r2SCAN+rVV10 predicts that BaSn<sub>3</sub>S<sub>4</sub> in Cm, No. 8 has a modulus of rigidity of 19 GPa and a Young's modulus of 47 GPa.
DFT-r2SCAN predicts that Nb<sub>3</sub>Tc in Fm-3m, No. 225 has a modulus of rigidity of 65 GPa and a Young's modulus of 176 GPa.
r2SCAN+rVV10 gives Rb<sub>2</sub>TeSe<sub>4</sub> in C2/m, No. 12 a modulus of rigidity of 12 GPa and a Young's modulus of 30 GPa.
DFT-r2SCAN gives AcPtI in P-3m1, No. 164 a modulus of rigidity of 7 GPa and a Young's modulus of 19 GPa.